DFT results

## tetragonal IrAl₂ [I4/mmm, No. 139]
MACE-MPA-0 (machine-learned potential) results
lowest zone-centre optic mode frequency (negative when imaginary): 185.2 cm⁻¹

## trigonal ordered Ta₁.₅Nb₁.₅CAs₂ [P3̄m1, No. 164]
PBEsol results
volume per atom: 15.1 Å³/atom